Simulation summary

## Si<sub>2</sub>CGe(100) surface (Pmn2<sub>1</sub>), 9.7 Å thick film
LDA results
electron affinity χ: 4.76 eV

## Cd<sub>2</sub>SnO<sub>4</sub>, (010)-oriented slab, ca. 10 Å thick
PBE results
electron affinity χ: 5.21 eV